Simulation summary

Q: What does hybrid DFT (HSE06) give for Mn(HSO4)2 (space group P21/c)?
A: The calculated band gap is 6.36 eV.

Task: estimate the DFT (r2SCAN) result for Zr6Ru5Pt (space group Immm, orthorhombic).
Answer: permittivity at 633 nm (ε1) 1.2 and permittivity at 633 nm (ε2) 18

Q: What does DFT (r2SCAN) give for Hf6TiSb2 (space group P-62m, hexagonal)?
A: The states at the Fermi level per eV per atom of its element (Hf 5d) is 0.37, the states at the Fermi level per eV per atom of its element (Ti 3d) is 0.51, the states at the Fermi level per eV per atom of its element (Sb 5s) is 0.004 and the states at the Fermi level per eV per atom of its element (Sb 5p) is 0.039.

Task: estimate the r2SCAN+rVV10 result for C8H8INO4S (space group P-1).
Answer: field gradient Vzz (N) -11.4 ×10²¹ V/m², field gradient's asymmetry (N) 0.32, quadrupole coupling size (N) 5.63 MHz, highest NQR line (N) 4.68 MHz, field gradient Vzz (S) 3.70 ×10²¹ V/m² and field gradient's asymmetry (S) 0.18